At the r2SCAN-D4/SMD//B3LYP-D4 level, the aqueous cleavage of the B-N bond of B(OH)2-NHB(NH2)2 (a cluster model of boron nitride) by HF with H3O⁺ (3 additional explicit water molecules, 1 M preassociated etchant, associative pathway) (remark: this method missed its lab check) shows a Gibbs energy of the reactant complex relative to the separated reactants (25 °C) of -21.2 kJ/mol, a Gibbs energy of the first transition state relative to the separated reactants (B-F forms and H transfer, 25 °C) of 15.9 kJ/mol, a Gibbs energy of the first intermediate relative to the separated reactants (adduct, 25 °C) of -6.5 kJ/mol, a Gibbs energy of the second transition state relative to the separated reactants (H transfer, 25 °C) of 3.3 kJ/mol, a Gibbs energy of the second intermediate relative to the separated reactants (adduct, 25 °C) of -21.4 kJ/mol and a Gibbs energy of the third transition state relative to the separated reactants (B-N breaks, 25 °C) of -21.6 kJ/mol.
At the ωB97M-V/C-PCM//B3LYP-D4 level, water-induced Si–F bond scission in the SiH(SiH3)2–F cluster model of post-halogen-etch Si in aqueous media (associative mechanism, in pure water, 3 extra water molecules treated explicitly) (remark: this method missed its lab check) shows a Gibbs energy of the reactant complex relative to the separated reactants (25 °C) of 20.6 kJ/mol, a Gibbs energy of the intermediate relative to the separated reactants (adduct, 25 °C) of 78.9 kJ/mol and a Gibbs energy of the product complex relative to the separated reactants (25 °C) of 33.5 kJ/mol.
At the DLPNO-CCSD(T)/CBS//B3LYP-D4 plus ωB97M-V/SMD solvation level, the aqueous cleavage of the B-O bond of [B(OH)2F-OSiH3]⁻ (a cluster model of borosilicate glass) by acid hydrolysis with H3O⁺ (explicit solvation by 3 extra waters, 1 molar etchant, dissociative channel) (remark: this method missed its lab check) shows a Gibbs energy of the reactant complex relative to the separated reactants (25 °C) of -11.4 kJ/mol, a Gibbs energy of the first transition state relative to the separated reactants (B-O breaks, 25 °C) of 22.7 kJ/mol, a Gibbs energy of the intermediate relative to the separated reactants (with the bond broken and nothing in its place, 25 °C) of -2.4 kJ/mol, a Gibbs energy of the second transition state relative to the separated reactants (B-O forms, 25 °C) of 20.2 kJ/mol and a Gibbs energy of the product complex relative to the separated reactants (25 °C) of 2.4 kJ/mol.
At the PBE0-D3(BJ)/SMD//B3LYP-D4 level, NH4⁺-assisted Ta–O cleavage by aqueous HF2⁻ in the TaO(OH)2-OTaO(OH)2 model of Ta2O5 (explicit solvation by 3 extra waters, 1 molar etchant in preassociated form, bond from metal to entering group formed first) (remark: this method missed its lab check; includes the metal's uptake of water; the metal may hold too few waters; forms with a further bridge, which can be much lower, were left out) shows a Gibbs energy of the reactant complex relative to the separated reactants (25 °C) of -39.2 kJ/mol, a Gibbs energy of the first transition state relative to the separated reactants (Ta-F forms, 25 °C) of -28.2 kJ/mol, a Gibbs energy of the first intermediate relative to the separated reactants (with the bond whole and a new group other than water on the metal, 25 °C) of -90.3 kJ/mol, a Gibbs energy of the second transition state relative to the separated reactants (Ta-F forms, 25 °C) of -65.1 kJ/mol, a Gibbs energy of the second intermediate relative to the separated reactants (with the bond whole and a new group other than water on the metal, 25 °C) of -129.3 kJ/mol and a Gibbs energy of the third transition state relative to the separated reactants (3 H transfers, 25 °C) of -81.6 kJ/mol.